## adsorbate-free Cu(111), surface Cu atom (bonded to 9 Cu, and to Cl and Mo of the adsorbate; 0.1 Å above the adsorbate-free surface's top heavy atom; one of 2 alike) beside the adsorbed product of the step MoCl5 → MoCl4* + Cl*, coverage 1.14 per nm²
PBEsol ΔSCF on r2SCAN+rVV10 geometries results
remark: its lab check passed, but had no case like this; the product may have lower forms
Cu 2p3/2 core-electron binding energy (CEBE) from EF on a scale anchored to one measured line: 932.68 eV
Cu 2p3/2 CLS relative to the substrate component: -0.13 eV